Calculated properties

K₂NaZnF₆ in No. 225, (110) slab, film thickness 5.9 Å | BEEF-vdW (remark: doubtful: it includes the strain energy of another functional's geometry) | surface energy: 0.5 J/m2
Ni₃Cu₃Al₂ in No. 160 | DFT-r2SCAN | mean density of states in a window of roughly ±0.4 eV centred on EF: 0.515 states/eV per atom
Ba₂MgAu, slab model of the (110) surface, ca. 8 Å thick, in the ordered crystal's own setting, outermost Au sites occupied by Cu | DFT-HSE06 | mean density of states in a window of roughly ±0.2 eV centred on EF: 0.963 states/eV per atom
Ca₃EuBi₂Sb₄ in No. 8 | DFT-HSE06 | computed VBM–CBM gap: 0.0 eV
SnHgS₂ in No. 2, (110) slab, film thickness 9.2 Å | DFT (LDA) | mean density of states in a window of roughly ±0.2 eV centred on EF: 0.182 states/eV per atom
LiFeHf₂O₆ in No. 146 | DFT-r2SCAN | bulk modulus K: 146 GPa
Sc₅Al₃N₈ in No. 47, carbon atom occupying a nitrogen lattice site (site 5 of 5), doped with 3.12% carbon | DFT-HSE06 | computed max. energy gap near EF: 1.117 eV | computed highest occupied to lowest unoccupied eigenvalue gap: 0.000 eV
Ca₄IrO₆ in No. 167, rhodium atom occupying an iridium lattice site, 1/4 substitution | r2SCAN+rVV10 | net spin magnetic moment per cell: 4 μ_B | largest single-site spin moment (m_max): 0.681 μ_B